First-principles data

[PBEsol+DMFT] ScRhPtZn intermetallic (space group F-43m): maximum long-time d-shell magnetic moment in the paramagnetic phase = 0.056 μ_B, highest instantaneous on-site magnetic moment of the d electrons = 1.121 μ_B, quasiparticle mass enhancement = 1.057
[PBEsol+DMFT] Ti5TaCo6 intermetallic (space group Cmmm), (010) facet, 12.5 Å thick layer: maximum long-time d-shell magnetic moment in the paramagnetic phase = 0.501 μ_B, highest instantaneous on-site magnetic moment of the d electrons = 1.652 μ_B, quasiparticle mass enhancement = 1.633
[PBEsol+DMFT] Co2TlSe2 (space group I4/mmm), (101) surface, 7.3 Å film: maximum long-time d-shell magnetic moment in the paramagnetic phase = 0.783 μ_B, highest instantaneous on-site magnetic moment of the d electrons = 1.566 μ_B, quasiparticle mass enhancement = 1.978
[PBEsol+DMFT] Ta2VSi2 (space group P4/mbm): maximum long-time d-shell magnetic moment in the paramagnetic phase = 0.384 μ_B, highest instantaneous on-site magnetic moment of the d electrons = 1.868 μ_B